First-principles data

compound, symmetry, system, method, remark, density of states within about 0.2 eV of the Fermi level [states/eV per atom]
Ag2Ba4N, P21/m, "(010) slab, slab thickness = 11.5 Å", HSE06, "doubtful: the cells may differ in a second way, such as a distortion that only some of them made, so their differences needn't come from the stated change", 0.727
PdSc3O, I4/mcm, "(100) slab, slab thickness = 9.0 Å", HSE06, -, 0.558